## Sc on Hf's site near the interface of monoclinic HfO2(001) on amorphous SiO2, 1.1 Å into the monoclinic HfO2 from interface 2, at a site bonded to 7 O
TASK results
remark: one site in one model; involves a charge at which the stack's own anions bond to each other; the same calculation in HSE06 missed its lab check
Et − EV (+1/-1, m-HfO2): 0.36 eV